* Ti3PS3 (I4132): DFT (r2SCAN) first-neighbor distance r(Ti–P) 2.42 angstrom, first-neighbor distance r(Ti–S) 2.46 angstrom
* SrAg6As2 (P4/mmm): DFT (r2SCAN) first-neighbor distance r(Ag–As) 2.70 angstrom, nearest-neighbour spacing d(Ag–Ag) 2.89 angstrom, first-neighbor distance r(Sr–As) 3.31 angstrom